DFT results

With r2SCAN+rVV10, we obtain for one H2O molecule in amorphous SiO2 of ordinary density, built by bond switching (at one cell's bottleneck, in a ring of 7 Si and 7 O atoms, centred 2.33 Å from the nearest atom of the undisturbed glass, closest contact H to O 1.80 Å, at the transition state) (remark: the glass is a bond-switching model) a 7th highest harmonic vibrational wavenumber of the guest in the rigid glass of 250 1/cm and a 8th highest harmonic vibrational wavenumber of the guest in the rigid glass of 210 1/cm.